At the MACE-MPA-0 (machine-learned potential) level, trigonal MgCd<sub>5</sub>S<sub>3</sub>Te<sub>3</sub> (space group P3m1) shows a bulk modulus of 40 GPa.
At the DFT (PBEsol) level, MgZnSi (space group P63/mmc) shows a lowest optical-branch frequency at the BZ center (negative for an imaginary mode) of -102.8 1/cm.
At the DFT (r2SCAN) level, Cd2Ga2Sn3 (space group C2/c) (P-1 order with 75% unlike pairs) shows a near-Fermi-level density of states (DOS, window half-width ≈ 0.4 eV) of 0.418 states/eV per atom and an E<sub>rel</sub> (reference: P-1 ordering, 50% unlike pairs) of 4.297 meV/atom.
At the MACE-MPA-0 (machine-learned potential) level, SnAl2C (space group R-3m) shows an elastic stiffness constant C<sub>44</sub> of 5.54 GPa and a Poisson's ratio (Voigt–Reuss–Hill average) of 0.341.